First-principles data

Calculations on the (110) surface of VPt in P4/mmm (9.4 Å film) with r²SCAN yield a surface energy γ of 2.86 J m⁻².

With HSEsol, we obtain for LaFePtB2 in F222 a volume per atom of 14.3 Å^3/atom.

Calculations on RhNi4Cu15 in P4/mmm, #123 with MACE-MPA-0 (machine-learned potential) yield a C44 of 92.92 GPa and a VRH Poisson's ratio of 0.329.

Calculations on CoNi2Cu2Al5 in P4mm, #99 with PET-OMat-S (machine-learned potential) yield a volume per atom of 12.4 Å^3/atom.

With r²SCAN, we obtain for MgMo4Ir5 in P4/mmm an a-axis length of 2.787 Å, a c-axis lattice parameter of 19.04 Å, a crystallographic density Dx of 15.37 g cm⁻³, a mean NN distance of 2.712 Å and a shortest interatomic distance of 2.666 Å.

With OFR2, we obtain for Sr_Pt (q = 0) (4-fold site) in Sr2Pt3AuAs4 in P-4m2, #115 (40-atom supercell) a density of states within about 0.4 eV of the Fermi energy of 0.333 states/eV per atom.

With r2SCAN+SOC, we obtain for a (100)-oriented LaRh2P2 surface in I4/mmm, #139 (thickness t = 8.3 Å) a density of states within about 0.2 eV of the Fermi energy of 0.550 states/eV per atom.

Calculations on P_Te in Ti3S5Te in P3m1, #156 (sublattice concentration 1/4) with r2SCAN+D3(BJ) yield an a-axis length of 3.430 Å, a c-axis lattice parameter of 17.72 Å, a ⟨d⟩ from the doped site to its 3 NNs of 2.438 Å and a change in average atomic volume of -1.290 %.

Calculations on H_i (q = 0) in manganese disulphide in Pm, #6 (Mn-rich environment, 24 atoms per supercell) with OFR2 (remark: doubtful: it includes the strain energy of another functional's geometry) yield a formation energy of 0.27 eV.

With MACE-MPA-0+D3(BJ) (machine-learned potential), we obtain for Pm_i (q = 0) in hexagonal promethium sesquioxide (O-rich environment, 30 atoms per supercell) a formation energy of 12.93 eV.

Calculations on a (110)-oriented Mg5La2Y surface in I4/mmm, #139 (thickness t = 12.9 Å) with r²SCAN yield a surface energy γ of 0.88 J m⁻².

With HSE, we obtain for Pt_Cu in MgHfCu4 in F-43m, #216 (sublattice concentration 1/16) a density of states within about 0.4 eV of the Fermi energy of 0.352 states/eV per atom.

Calculations on the (110) surface of V3Ni2 in I4/mmm (5.3 Å film) with MEAM (force field) yield a surface energy γ of 2.15 J m⁻².

Calculations on a neutral V-on-Fe antisite (site 1 of 3) in V2Fe3Pt3 in Pmmm (32-atom cell) with r²SCAN (remark: doubtful) yield a mean outward displacement of first-shell atoms from the defect site of 0.026 Å and a maximum atomic displacement in the host lattice of 0.077 Å.

With MS-B86bl, we obtain for Sb_Sn in chalcopyrite cadmium tin diarsenide (sublattice concentration 1/8) (remark: doubtful) a substitution energy of 0.86 eV.

Calculations on a (001)-oriented PtAu5Cu6 surface in Immm, #71 (thickness t = 11.8 Å) with HSE (remark: doubtful) yield a density of states within about 0.2 eV of the Fermi energy of 0.192 states/eV per atom.

With r²SCAN, we obtain for V_N (q = 0) (4-fold site) in LaCoN3 in P-1, #2 (30-atom supercell) a mean outward displacement of first-shell atoms from the defect site of -0.227 Å and a maximum atomic displacement in the host lattice of 0.467 Å.

With GGA-PBEsol, we obtain for TiIr2 in Pnma, #62 a volume per atom of 14.3 Å^3/atom.

Calculations on V_C (q = 0) (next to 3 C) in GeSiC3 in Cm, #8 (50-atom supercell) with GGA-PBEsol yield a density of states within about 0.4 eV of the Fermi energy of 0.180 states/eV per atom.

With PET-MAD-S 1.6 (machine-learned potential), we obtain for Ge_C (next to 1 Nb and 3 Ta) in Ta2NbSiC4 in P3m1, #156 (sublattice concentration 1/16) a substitution energy of 3.24 eV.

With TASK, we obtain for the (110) surface of YAuAgAl in F-43m (4.8 Å film) (remark: doubtful) a density of states within about 0.2 eV of the Fermi energy of 0.291 states/eV per atom.

With GGA-PBEsol, we obtain for Ga_Ag (site 2 of 2) in 4H-elemental silver (doped with 6.25% gallium) a density of states within about 0.4 eV of the Fermi energy of 0.309 states/eV per atom.

Calculations on a (010)-oriented MgIrP surface in P21/c, #14 (thickness t = 7.7 Å) with r2SCAN+SOC (remark: doubtful: it includes the strain energy of another functional's geometry) yield a surface energy γ of 1.44 J m⁻².

With LAK, we obtain for the (001) surface of Tl2ZrBr6 in C2/m (12.2 Å film) a VBM depth below vacuum of 6.97 eV.

Calculations on the (001) surface of VCr3 in Cmcm (8.1 Å film) with HSE yield a calculated VBM–CBM gap of 0.00 eV.

Calculations on V_Ga (q = 0) (next to 3 P and 1 Sb) in ordered In0.4Ga0.6P0.2Sb0.8 in Cm, #8 (30-atom supercell, elemental reference states) with vdW-DF-cx (remark: doubtful: it includes the strain energy of another functional's geometry) yield a formation energy of 2.21 eV.

With GGA-PBEsol, we obtain for a (11-20)-oriented Au2AgCuIn surface in R3m, #160 (thickness t = 8.9 Å) a calculated VBM–CBM gap of 0.00 eV.

Calculations on ordered ZrZnGa0.5Al0.5 in P-6m2, #187 with GGA-PBEsol (remark: without LO-TO splitting) yield a highest-frequency Γ mode without LO–TO splitting of 359 cm⁻¹.

With GGA-PBEsol, we obtain for Va_N (q = 0) (next to 3 Mo and 3 V) in TiV2MoN4 in P3m1, #156 (32-atom supercell, elemental reference states) a formation energy of 2.93 eV.

With rev-vdW-DF2, we obtain for a sheet of Zr2TaSnSe8 in Pm (1 layer) (remark: doubtful: it includes the strain energy of another functional's geometry) a formation energy per atom of -0.84 eV atom⁻¹.

Calculations on ordered Hf0.75Ti0.25S0.5Se1.5 in C2, #5 with HSEsol yield a calculated smallest valence-to-conduction band gap at the same k-point of 0.879 eV.

With r²SCAN, we obtain for a (110)-oriented TaRh4Al5 surface in P4/mmm, #123 (thickness t = 6.2 Å) a density of states within about 0.2 eV of the Fermi energy of 0.613 states/eV per atom.